{"formula": "amorphous InGaZnO4 (cooled at 3 K/ps)", "case": "O atom (bonded to 1 In, 1 Ga and 1 Zn; 3.63 Å from the defect) at interstitial H (charge -1; as H on metal; nearest metals Ga at 1.7 Å, Zn at 1.8 Å, Ga at 2.5 Å, In at 2.9 Å and In at 3.2 Å)", "xc": "HSE06 on r2SCAN geometries", "remark": "such values missed their lab check; a learned potential made the glass; usually not the lowest form at this charge", "quadrupole coupling C_Q of ¹⁷O [MHz]": -5.10}
{"formula": "amorphous ternary oxide containing indium and zinc in a mole ratio of 1 to 3", "case": "O atom (bonded to 2 In and 2 Zn; 3.35 Å from the defect) at interstitial H (charge -1; as a hydroxyl; nearest metals Zn at 2.4 Å, In at 2.5 Å, Zn at 2.6 Å, In at 2.6 Å and Zn at 2.8 Å)", "xc": "DFT-r2SCAN", "remark": "such values missed their lab check; a learned potential made the glass; metals trap two of the electrons, and in HSE06 such forms are almost never as stable as charge +1; includes a lasting rearrangement of the glass", "quadrupole coupling C_Q of ¹⁷O [MHz]": 1.78, "field-gradient asymmetry η": 0.50}
{"formula": "amorphous In-Ga-Zn oxide (In:Ga:Zn = 2:1:1)", "case": "O atom (bonded to 1 In, 2 Ga and 1 Zn; 3.09 Å from the defect) at interstitial H (charge +1; as a hydroxyl; nearest metals Zn at 2.3 Å, Zn at 2.3 Å, In at 2.6 Å, Ga at 2.8 Å and In at 3.0 Å)", "xc": "LAK on r2SCAN geometries", "remark": "such values missed their lab check; a learned potential made the glass", "quadrupole coupling C_Q of ¹⁷O [MHz]": -3.17}
{"formula": "amorphous In-Ga-Zn oxide (In:Ga:Zn = 2:1:3)", "case": "O atom (bonded to 1 In and 3 Zn; 3.24 Å from the defect) at interstitial H (charge -1; as H on metal; nearest metals In at 1.8 Å, In at 2.5 Å, In at 2.9 Å, In at 3.2 Å and Zn at 3.3 Å)", "xc": "LAK on r2SCAN geometries", "remark": "such values missed their lab check; a learned potential made the glass; usually not the lowest form at this charge", "quadrupole coupling C_Q of ¹⁷O [MHz]": -2.06}
{"formula": "amorphous mixed oxide of indium, gallium and zinc in the atomic proportions 3:1:2", "case": "O atom (bonded to 1 In, 1 Ga and 2 Zn at 1.90 to 2.48 Å), quenched, defect-free, sample ID 5", "xc": "r2SCAN with semicore states", "remark": "such values missed their lab check; a learned potential made the glass", "quadrupole coupling C_Q of ¹⁷O [MHz]": 3.38}
{"formula": "amorphous In-Zn oxide (In:Zn = 2:1)", "case": "O atom (bonded to 4 In; 3.67 Å from the defect) at an O vacancy holding one H (charge +1; as H on metal; the missing O was bonded to 3 In and 1 Zn; nearest metals Zn at 2.2 Å, In at 2.2 Å, In at 2.3 Å, In at 2.3 Å and Zn at 3.4 Å)", "xc": "LAK on r2SCAN geometries", "remark": "such values missed their lab check; a learned potential made the glass", "quadrupole coupling C_Q of ¹⁷O [MHz]": 3.51}
{"formula": "amorphous mixed oxide of indium, gallium and zinc in the atomic proportions 2:1:2", "case": "O atom (bonded to 2 In and 2 Ga; 2.83 Å from the defect) at an O vacancy holding two H (charge 0; as two H on metals; the missing O was bonded to 1 In, 1 Ga and 2 Zn; nearest metals Zn at 2.0 Å, Zn at 2.0 Å, Ga at 2.5 Å, In at 2.8 Å and Zn at 3.1 Å)", "xc": "DFT-r2SCAN", "remark": "such values missed their lab check; a learned potential made the glass; includes a lasting rearrangement of the glass", "quadrupole coupling C_Q of ¹⁷O [MHz]": -2.48, "field-gradient asymmetry η": 0.21}
{"formula": "amorphous mixed oxide of indium, gallium and zinc in the atomic proportions 2:2:1", "case": "O atom (bonded to 1 In, 1 Ga and 1 Zn at 1.80 to 2.09 Å) (the higher in coupling of 2 such), quenched, defect-free, sample ID 4", "xc": "LAK on r2SCAN geometries", "remark": "such values missed their lab check; a learned potential made the glass", "quadrupole coupling C_Q of ¹⁷O [MHz]": 4.41}